First-principles data

Q: What does r2SCAN+SOC give for AlRu$_3$La$_2$ (space group P6$_3$/mmc, #194)?
A: The magnetocrystalline anisotropy energy per unit volume is 1.45 MJ/m³ and the magnetocrystalline anisotropy energy is 0.35 meV per magnetic atom.

Task: estimate the r2SCAN with HSE06 band edges result for a Mn dopant on an Y site in wakefieldite (YVO₄) (under the most favorable growth conditions for the defect) (remark: further charges may be stable).
Answer: E$_{form}$ (E$_F$ at midgap) 1.60 eV

Q: What does r2SCAN with HSE06 band edges give for antisite Hf on the Zr sublattice (Hf$_{Zr}$) in ZrHf$_7$O$_{16}$ (space group P1, #1) (at the chemical potential limit most favorable to the defect) (remark: further charges may be stable)?
A: The formation energy at the VBM for charge state 0 is 0.01 eV.

Q: What does HSE06 give for N on P's site in B6P (space group R-3m)?
A: The (0/−1) level relative to the valence band maximum is 2.19 eV, the (0/−1) level's depth below the conduction band minimum is 1.03 eV, the (−1/−2) level relative to the valence band maximum is 3.08 eV and the (−1/−2) level's depth below the conduction band minimum is 0.13 eV.